According to DFT-PBEsol, a (001) slab of Pd₂Ni (No. 139) (film thickness 16.3 Å) has a density of states within about 0.2 eV of the Fermi level of 1.486 states/eV per atom, a spin polarisation near the Fermi level of -68.76 % and a largest spin moment on one atom of 0.911 μB.
At the DFT-PBEsol level, a (101̄0) slab of Sc₃RhAl₃Sn₂ (No. 189) (film thickness 18.0 Å) shows a density of states within about 0.2 eV of the Fermi level of 0.437 states/eV per atom.
At the DFT-PBEsol level, a (0001) slab of VPt₃ (No. 194) (film thickness 6.7 Å) shows a density of states within about 0.2 eV of the Fermi level of 0.758 states/eV per atom and a largest spin moment on one atom of 0.614 μB.
According to DFT-r2SCAN, a (100) slab of Fe₂Pd₃Ni (No. 12) (film thickness 3.9 Å) has a density of states within about 0.2 eV of the Fermi level of 0.494 states/eV per atom, a spin polarisation near the Fermi level of -45.47 % and a largest spin moment on one atom of 3.554 μB.
At the HISS level, a (100) slab of Sc₅As₄S (No. 87) (film thickness 8.5 Å) shows a density of states within about 0.2 eV of the Fermi level of 0.233 states/eV per atom.
According to DFT-HSE06, a (100) slab of BaPt₂Zn₂ (No. 139) (film thickness 6.5 Å) (remark: doubtful) has a density of states within about 0.2 eV of the Fermi level of 0.241 states/eV per atom.
According to HSE12s, a (100) slab of Ta₂Si (ditantalum silicide) (No. 62) (film thickness 6.7 Å) has a density of states within about 0.2 eV of the Fermi level of 0.538 states/eV per atom.
According to DFT-HSE06, a (001) slab of CaIrIn₄ (No. 51) (film thickness 7.4 Å) has a density of states within about 0.2 eV of the Fermi level of 0.808 states/eV per atom.
According to DFT-PBEsol, La₃ZnAl₃Si₂ (No. 189) has a density of states within about 0.2 eV of the Fermi level of 0.380 states/eV per atom, a shear modulus (Hill average) of 39.32 GPa, a Young's modulus (Hill average) of 100.6 GPa, an elastic constant C11 of 104.9 GPa, an elastic constant C12 of 57.39 GPa and an elastic constant C13 of 58.26 GPa.
At the DFT-PBEsol level, a (001) slab of Mn₂Co (No. 141) (film thickness 10.4 Å) (remark: not the ground state; doubtful: the cells may be in different spin or electronic states, so their differences needn't come from the stated change) shows a density of states within about 0.2 eV of the Fermi level of 1.238 states/eV per atom, a spin polarisation near the Fermi level of 1.58 % and a largest spin moment on one atom of 2.996 μB.
At the DFT-r2SCAN level, a (100) film of ZrRu2Si2 (about 8 Å thick (on the ordered crystal's own axes), with Pd for the outermost Ru) shows a density of states within about 0.2 eV of the Fermi level of 0.554 states/eV per atom, a spin polarisation near the Fermi level of 12.83 % and a largest spin moment on one atom of 0.304 μB.
At the HISS level, a (110) slab of MgHfPtPd (No. 216) (film thickness 9.1 Å) (remark: doubtful) shows a density of states within about 0.2 eV of the Fermi level of 0.520 states/eV per atom.
At the DFT-r2SCAN level, a (010) slab of Ba₂Ir₂BGe₂ (No. 12) (film thickness 6.4 Å) shows a density of states within about 0.2 eV of the Fermi level of 0.375 states/eV per atom.
According to HSE12s, a (112̄0) slab of kotulskite (palladium monotelluride) (film thickness 12.5 Å) has a density of states within about 0.2 eV of the Fermi level of 0.362 states/eV per atom.
According to DFT-PBEsol, a (101̄1) slab of Co₂AuSn₄ (No. 166) (film thickness 10.7 Å) has a density of states within about 0.2 eV of the Fermi level of 0.763 states/eV per atom.
According to DFT-PBEsol, a (110) slab of Ta₂WMo₃N₄ (No. 99) (film thickness 8.5 Å) has a density of states within about 0.2 eV of the Fermi level of 0.490 states/eV per atom.